DFT results

tetragonal NbOCl₃ (P4̄2₁m), +2.4% axial strain in the [100] direction; HSE06@PBE; calculated direct gap E_g,dir 4.596 eV
SnPtS4 (P-3m1); HSE06@PBE; calculated direct gap E_g,dir 2.054 eV
trigonal Ga₂In₂SSe₃ (P3m1), biaxially strained by -1.5% in the (0001) plane; HSE06@PBE; calculated direct gap E_g,dir 1.447 eV
WPCl, sheet; HSE06@PBE (remark: doubtful: the step to a band edge, which was taken from another method's bands, may not hold here); calculated direct gap E_g,dir 1.640 eV